Simulation summary

Compound & Symmetry & Functional & Minimum optical phonon frequency ω_min at the Γ point (imaginary modes negative) [cm⁻¹] \\
\hline
Co2WAl3 & P-4m2 & PBEsol & 152.5 \\